DFT results

compound & space group & case & theory & result \\
\hline
AuHgPb$_8$ & No. 21 & biaxial ε$_∥$ = -3%, (010) plane & GGA-PBE & longest Hg bond length in the first coordination shell 3.178 Å; lattice strain Δd/d$_0$ of the (010) planes 3.791 % \\
Hg$_4$Zn$_4$S$_5$Se$_3$ & No. 8 & uniaxial strain ε = +3% along [100] & GGA-PBEsol & longest Hg bond length in the first coordination shell 2.652 Å; average lateral strain -1.039 % \\
HgPBr & No. 8 & biaxial ε$_∥$ = +0.75%, (001) plane & PBE+D3(BJ) & longest Hg bond length in the first coordination shell 2.570 Å; lattice strain Δd/d$_0$ of the (001) planes -0.291 % \\
CdHg$_2$Zn$_2$S$_5$ & No. 44 & biaxial ε$_∥$ = -0.75%, (010) plane & r²SCAN & longest Hg bond length in the first coordination shell 2.561 Å; lattice strain Δd/d$_0$ of the (010) planes 0.660 % \\
AuHgSn$_8$ & No. 21 & uniaxial strain ε = -0.8% along [100] & GGA-PBE & longest Hg bond length in the first coordination shell 3.092 Å \\